First-principles data

Formula; Functional; Calculated band gap [eV]
cubic perovskite caesium magnesium fluoride; DFT (LDA); 6.38